DFT (r2SCAN) gives an O atom (neighbours In at 2.15 Å (which has 4 O), In at 2.16 Å (6 O), Zn at 2.27 Å (5 O), In at 2.29 Å (5 O); 3.55 Å from the defect) at an O vacancy holding one H (charge 0; as H on metal; the missing O was bonded to 2 In and 1 Ga; nearest metals Ga at 1.7 Å, In at 2.6 Å, Ga at 2.9 Å, Zn at 3.2 Å and Ga at 3.5 Å) in amorphous InGaZnO4 of low density (5.53 g/cm³) (remark: a learned potential made the glass; it may ionize in a larger cell; this form is never the stable one in HSE06) an atomic s spin population ρs in the PAW sphere of 0.008 electrons and an atomic p spin population (PAW sphere) of 0.042 electrons.